{"formula": "4H-carborundum", "case": "defect pair of vanadium at the Si position and S at the C position, 4H polytype, charge +2, spin 1/2, on the quasi-cubic site of C and the quasi-cubic site of Si, about Cs symmetry, nucleus: V with 4 C at 1.88 to 2.33 Å, 1 S at 2.38 Å and 1 Si at 2.61 Å, part of the defect and with the most spin", "xc": "DFT-HSE06", "remark": "transition-metal guests' couplings missed their lab check; the orbital term is left out, and may be large", "⁵¹V HFC tensor eigenvalue with the smallest absolute value [MHz]": -30.4, "A(⁵¹V) principal value (second largest in magnitude) [MHz]": -31.7, "A(⁵¹V) principal value (largest in magnitude) [MHz]": -301, "core-electron contribution to the ⁵¹V Fermi contact coupling [MHz]": -241}